compound & symmetry & functional & result \\
\hline
CoF4 & Cmce & DFT (r2SCAN) & largest atomic moment 3.24 μB; magnetisation 0.94 T \\
manganese oxide (Mn5O6) & C2/m, no. 12 & r2SCAN+U & largest atomic moment 4.21 μB; magnetisation 0.46 T; lead of parallel spins over the best other order -52.6 meV per magnetic atom \\
sodium cobalt chloride (Na3CoCl6) & R-3, no. 148 & r2SCAN+U & density 2.35 g/cm³; energy above competing phases 77 meV/atom \\
H3Cl3O2 & Cm, no. 8 & r2SCAN+D4 & volume 18 Å³ per atom \\
bismuth mercury fluoride (Bi2HgF8) & R-3m, no. 166 & DFT (PBEsol) & volume 13 Å³ per atom \\
K3Ba(C2)(CN)3 & Amm2, no. 38 & DFT (r2SCAN) & volume 23 Å³ per atom \\
ordered Ta0.5Nb0.5B & I4_1md, no. 109 & DFT (PBE) & density 10.75 g/cm³; energy above competing phases 21 meV/atom; cohesive energy 7.70 eV/atom; states at Fermi level 0.26 per eV per atom \\
manganese iron silicide (MnFe3Si) & R3m, no. 160 & DFT (r2SCAN) & computed band gap 0.0 eV \\